Simulation summary

When In2GaP2As (Cm) is calculated with DFT (PBEsol), the calculated largest spacing between adjacent energy levels near the Fermi level is 0.383 eV and the calculated energy gap between occupied and unoccupied states is 0.383 eV.
We ran GAM on an ultrathin sheet of Hf3 Pt2 Se10 (C2/m, no. 12) (2 layers) and found that its hole effective mass (harmonic mean over directions) is 0.387 m0.
We ran DFT (PBEsol) on a C1 Mn2 Sc2 Si2(100) slab (I4/mmm, no. 139) (7.5 Å film) and found that its N(E) within ~0.2 eV of E_F is 0.778 states/eV per atom, its spin polarization near the Fermi level is -14.41 % and its max. atomic spin moment m_s is 1.575 μB.
When a lutetium substitutional on strontium (Lu(Sr)) in Cu1 Sb1 Sr1 (P63/mmc, no. 194) (25% Lu) is calculated with LDA (VWN), the N(E) within ~0.4 eV of E_F is 0.357 states/eV per atom.
When a neutral germanium-on-titanium antisite defect (Ge(Ti)) in half-Heusler TiPdGe (24-atom cell) is calculated with hybrid DFT (HSE06), the calculated largest spacing between adjacent energy levels near the Fermi level is 0.369 eV and the calculated energy gap between occupied and unoccupied states is 0.031 eV.
When Ag2 Sc1 Y3 (P4/mmm, no. 123) is calculated with PET-MAD-S 1.6 (machine-learned potential), the Voigt–Reuss–Hill shear modulus is 26.05 GPa, the modulus of elasticity (Hill average) is 67.43 GPa, the second-order elastic constant C11 is 84.45 GPa, the second-order elastic constant C12 is 36.79 GPa, the second-order elastic constant C13 is 43.04 GPa and the second-order elastic constant C33 is 76.72 GPa.
We ran optB88-vdW on a rhenium substitutional on bismuth (Re(Bi)) in Bi2 Ge1 Te4 (R-3m, no. 166) (1 in 8) and found that its net magnetic moment of the simulation cell (spin only) is 1.938 μB and its max. atomic spin moment m_s is 1.165 μB.
When calcium zirconium oxide (R3c, no. 161) is calculated with HSEsol, the calculated bandgap is 5.97 eV.
We ran DFT (r2SCAN) on an Au1 Co1 In1(11-20) slab (P3m1, no. 156) (8.9 Å film) (remark: doubtful: it includes the strain energy of another functional's geometry) and found that its surface formation energy is 0.51 J/m².
When Cd substituting for Pd (site 1 of 5) in MgPd14Sb (P4/mmm) (1 in 28) is calculated with DFT (PBEsol), the N(E) within ~0.4 eV of E_F is 1.052 states/eV per atom.
When an ultrathin sheet of Pd2 S3 Se1 (Pc, no. 7) (2 layers) is calculated with HISS, the electron affinity is 4.29 eV.
We ran MACE-MPA-0 (machine-learned potential) on a neutral ruthenium vacancy (V(Ru)) (site 1 of 4) in Al4 Ir1 Ni1 Ru4 (P4mm, no. 99) (40-atom cell, from the pure elements) and found that its formation energy E_f is 1.10 eV.
When a Hf1 Ir2 Mn1(110) slab (Fm-3m, no. 225) (4.4 Å film) is calculated with r²SCAN+rVV10, the vacuum work function is 4.34 eV.
When a neutral gold vacancy (V(Au)) (site 2 of 5) in Au9 Mg2 (P-1, no. 2) (33-atom cell, Mg-rich) is calculated with BLYP (remark: doubtful: it includes the strain energy of another functional's geometry), the formation energy E_f is -0.29 eV.
We ran HISS on a K2 O5 S2(010) slab (P21/m, no. 11) (12.3 Å film) and found that its valence band maximum below the vacuum level is 6.90 eV.
When a tin substitutional on aluminum (Sn(Al)) (next to 6 Al, 3 Mo and 3 Nb) in Al2 C2 Mo3 Nb1 (P3m1, no. 156) (1 in 8) is calculated with DFT (PBEsol), the N(E) within ~0.4 eV of E_F is 0.569 states/eV per atom.
We ran v2-sregTM on the (110) surface of WCr (Pm-3m) (10.6 Å film) and found that its vacuum work function is 4.91 eV.
When a cadmium substitutional on silicon (Cd(Si)) in thortveitite-type YDS (1 in 6) is calculated with GW (G₀W₀@HSE06) (remark: doubtful), the calculated largest spacing between adjacent energy levels near the Fermi level is 3.242 eV.
When Rb2 S6 Tb3 Tl1 (C2/m, no. 12) is calculated with MACE-MPA-0+D3(BJ) (machine-learned potential), the formation energy is -1.87 eV/atom.
We ran PET-MAD-S 1.6 (machine-learned potential) on a Bi2 Mg1 Sr2(100) slab (Cmc21, no. 36) (7.3 Å film) and found that its surface formation energy is 0.77 J/m².
When InGaAl3P5 (Imm2) is calculated with DFT (PBEsol) (remark: without LO-TO splitting), the ω_max(Γ) is 460 cm⁻¹.
When a neutral tungsten vacancy (V(W)) (site 1 of 3) in Mo5 N4 W3 (Pmm2, no. 25) (24-atom cell, from the pure elements) is calculated with AM05 (remark: doubtful: it includes the strain energy of another functional's geometry), the formation energy E_f is 1.19 eV.
When Na5 Np1 O6 (C2/m, no. 12) is calculated with DSH, the calculated largest spacing between adjacent energy levels near the Fermi level is 5.535 eV and the calculated energy gap between occupied and unoccupied states is 5.535 eV.
We ran hybrid DFT (HSE06) on a platinum substitutional on palladium (Pt(Pd)) in Pd1 Sr2 (I4/mmm, no. 139) (1 in 9) (remark: doubtful: it includes the strain energy of another functional's geometry) and found that its substitution energy E_sub is -0.47 eV.